Computed values

r2SCAN+rVV10 predicts that hexagonal AlTi4N3(0001) on top of cubic GeTe(100) (remark: this method failed a lab check: work of separation) has a work of separation per unit area of 3.29 J/m^2.